Calculations on thermal ALD of Ir on Ir(211) from Ir(CH2CHCH2)3, then N2H4 (doses: 10 Pa for 2 s then 100 Pa for 10 s, with 5 s purges) with a mean-field microkinetic model on RPBE//rev-vdW-DF2 (worse than guessing on published processes) (remark: this model missed its lab check; every site acts as a step edge in the model; the precursor already loosens a ligand as it lands; the model has no sink for the precursor's carbon, so any that stays limits growth; no growth of Ir, with solid C favoured; that may be false, as this functional puts deposition too far uphill) yield a net Ir growth per cycle (100 °C) of 0.079 atoms/nm² and a net Ir growth per cycle (200 °C) of 0.024 atoms/nm².
With ωB97M-V//ωB97X-D3(BJ), we obtain for gaseous CH3CF2CH3 (name: 2,2-difluoropropane) a C 2p share of the orbital emptied by vertical ionization of 50 %, a F 2p share of the orbital emptied by vertical ionization of 39 %, a H 1s share of the orbital emptied by vertical ionization of 6 % and a root-mean-square radius of the orbital emptied by vertical ionization of 1.6 Å.
With rev-vdW-DF2, we obtain for Al(Me-amd)(CH3) adsorbed on Al-terminated θ-CuAl2(001) precovered with 8.2 N per nm² (1.46 nm² cell, Me-amd: N,N'-dimethylacetamidinate) (remark: the surface itself rearranges; the search may have missed a lower arrangement of the layer; may include a further rebuilding of the surface) a net Bader charge on the adsorbate of -0.79 e, a work function change on adsorption of -0.50 eV and a highest harmonic wavenumber of the adsorbate of 3014 cm-1.
With transition-state theory on optB88-vdW//r²SCAN+rVV10, we obtain for the reaction [C2H5O]* + MoO2Cl2 → Cl* + [C2H5O]MoO2Cl at a full inhibitor layer of ethanol (bound by EtOH + OH* → C2H5O* + H2O; 4.1 per nm²), less one molecule per cell, on amorphous TiO2 with 4.1 OH per nm² (1.46 nm² cell, gas at 10 Pa) (remark: not checked against measurements; in the adsorbed product the ligand only bridges to the surface; no saddle was found; one patch of a glass that a learned potential made; the products lie above the transition state; with estimated vibrations) a log10 of the net rate per site in s⁻¹, ignoring competing reactions (250 °C) of 3.8, a log10 of the net rate per site in s⁻¹, ignoring competing reactions (400 °C) of 4.0 and a log10 of the net rate per site in s⁻¹, ignoring competing reactions (550 °C) of 4.0.